Computed values

## delafossite CuGaO2 in R-3m, Zr substituting for Cu, 14.3% Zr
r2SCAN results
lattice parameter a: 2.974 Å
unit-cell parameter c: 17.57 Å
average distance from the dopant site to its 2 nearest neighbors: 2.049 Å
change in cell volume per atom: 3.081 %

## Pt4Pd5Zn in Pmmm, (110) surface, 6.7 Å film
PBEsol results
workfunction: 5.50 eV

## Sr2ScPd7P3 in I-4m2, #119, Va_{P}⁰ (4-fold site), 26-atom supercell, elemental reference states
PET-OMat-S (machine-learned potential) results
E_f: 2.44 eV

## Na2H2Ni3P2O10 in P-1, #2, S_{O} (site 3 of 4), site fraction 1/20
r2SCAN results
total spin moment ms of the cell: 12 Bohr magnetons
highest spin magnetic moment among all atomic sites: 1.693 Bohr magnetons

## Na2ZrTeO6 in R-3, #148, (11-20) surface plane, 8.3 Å thick
OFR2 results
E_vac − E_CBM: 4.09 eV

## Y3CuAl3Si2 in P-62m, (10-10) surface, 5.9 Å film
PBEsol results
surface formation energy: 1.40 J/m2

## HfNiSi2 in P4/nmm, #129, Zn_{Ni}, site fraction 1/8
r2SCAN+rVV10 results
ΔE_sub: 0.94 eV

## Cs3TlCd2Ti2O8 in P-4, #81
r2SCAN results
remark: doubtful: the cell and its end members may not have kept one structure
formation energy referenced to the I-4 phases of Cs2CdTiO4 and Tl2CdTiO4: 1.606 meV atom⁻¹

## YNiCuSi2 in I-4m2, #119, (100) surface plane, 5.9 Å thick
HSE06 results
workfunction: 4.30 eV

## La2Cu4Zn3Ga in P-4m2, #115, Va_{Zn}⁰ (4-fold site), 30 atoms per supercell
HSE06 results
DOS within ~0.4 eV of EF: 0.543 states/eV per atom

## Sr2ScBiO6 in R-3, (11-20) surface, 11.6 Å film
PBEsol results
ionization potential (IP): 6.00 eV

## trirutile WV2O6, Al_{V}, site fraction 1/8
r2SCAN results
lattice parameter a: 4.599 Å
unit-cell parameter c: 8.856 Å
average distance from the dopant site to its 6 nearest neighbors: 1.919 Å
change in cell volume per atom: -1.074 %

## Sc3Ir2Ni in P4/mmm
r2SCAN-L results
computed energy gap: 0.00 eV

## MgCuAs in P3m1, #156
PBEsol results
B0: 69 GPa

## TaNbN2 in P-62m, (10-10) surface, 10.3 Å film
HSE12 results
computed energy gap: 0.00 eV

## Ga2Al2NP3 in P3m1, C substituting for P (next to 1 Al and 3 Ga), 16.7% C
r2SCAN+D3(BJ)-ATM results
remark: doubtful
total spin moment ms of the cell: 0.139 Bohr magnetons
highest spin magnetic moment among all atomic sites: 0.039 Bohr magnetons